DFT results

Task: estimate the HSE result for LiCNS (space group Pnma).
Answer: average volume per atom 15 Å³/atom

Q: What does PBEsol+DMFT give for Co2PtTe6(11-20) surface (space group P-31m) (thickness t = 6.7 Å)?
A: The largest paramagnetic-state d-shell local moment at long times is 0.296 μ_B, the maximum instantaneous local moment of a d shell is 1.416 μ_B and the effective mass enhancement is 1.268.

Q: What does MS0 give for Ga replacing Ni (Ga_{Ni}) in NiCo2S4 (nickel cobalt sulfide) (space group I41/amd) (site fraction 1/4) (remark: doubtful: it includes the strain energy of another functional's geometry)?
A: The substitution energy is -1.1 eV.

Task: estimate the GGA-PBEsol result for a neutral Ta-on-Pd antisite (site 3 of 4) in MgTa2Pd9 (space group P4/mmm) (24-atom cell).
Answer: mean density of states in a window of roughly ±0.4 eV centred on E_F 0.391 states/eV per atom